formula, space group, system, functional, remark, WF [eV]
tetragonal ordered ZrIn0.5Al0.5, P4/mmm, "(110) surface plane, 8.6 Å slab", HISS, -, 3.88
Ba2Zn, I4/mmm, "(110) surface, 11.5 Å film", r²SCAN, -, 2.43
orthorhombic LaAu3Al3, Pmmn, "(010) surface plane, 10.6 Å slab", HSE12, -, 4.12
orthorhombic Hf2TaGe6, C222, "(001) surface plane, 20.7 Å slab", HSE03, -, 3.86
trigonal TaTi2C3, P-3m1, "(10-10) surface plane, 10.7 Å slab", HSE06, -, 4.19
NiAuIn2, P-3m1, "(11-20) surface, 6.2 Å film", HSE06, doubtful, 4.23
orthorhombic LaPt2Ge, Pnma, "(100) surface plane, 11.4 Å slab", r²SCAN, -, 4.63
monoclinic YCu3P2, C2/m, "(001) surface plane, 6.3 Å slab", r²SCAN, -, 2.42
monoclinic V5Pd7, C2/m, "(100) surface plane, 8.1 Å slab", r²SCAN, "doubtful: the cells may be in different spin or electronic states, so their differences needn't come from the stated change", 4.44
tetragonal Co2ZnAl3, P4/mmm, "(110) surface plane, 8.1 Å slab", N12, doubtful, 4.37
tetragonal Nb2MoZn, P4/mmm, "(110) surface plane, 11.5 Å slab", TASK, -, 4.33
CaMgAuIn, -, "(110) film, about 12 Å thick (on the ordered crystal's own axes), with Cd for the outermost In", optB88-vdW, -, 3.96
ThC, -, "(001) surface slab, thickness of about 8 Å, with substitution of the outermost Th by Y", PBEsol, -, 2.63
trigonal Hf2NiCu3Al2, P3m1, "(11-20) surface plane, 8.3 Å slab", r²SCAN+rVV10, -, 4.65
tetragonal LaScP, I4/mmm, "(100) surface plane, 6.3 Å slab", r²SCAN, -, 3.00
TiF, -, 2D sheet, PBEsol, -, 4.12